Calculated properties

Task: estimate the HSE06 result for intermetallic ScCo4Zn (space group #216) (+4.5% uniaxial strain along [111]).
Answer: density of states within about 0.2 eV of the Fermi level 0.383 states/eV per atom, spin polarisation near the Fermi level 2.52 %, largest spin moment on one atom 2.103 μB, energy relative to the unstrained cell 12.29 meV/atom and uniaxial stress, positive in tension -0.408 GPa

Q: What does r²SCAN+SOC give for In2GeSTe2 (space group #156)?
A: The density of states within about 0.2 eV of the Fermi level is 0.276 states/eV per atom.

Q: What does HSE06 give for V3Mo2 (space group R-3m) (-0.75% uniaxial strain along [0001])?
A: The density of states within about 0.2 eV of the Fermi level is 0.570 states/eV per atom, the energy relative to the unstrained cell is 0.477 meV/atom and the uniaxial stress, positive in tension is -1.248 GPa.

Task: estimate the r2SCAN result for LaMn2AlGaB (space group #99).
Answer: density of states within about 0.2 eV of the Fermi level 0.454 states/eV per atom, spin polarisation near the Fermi level 42.74 % and largest spin moment on one atom 2.817 μB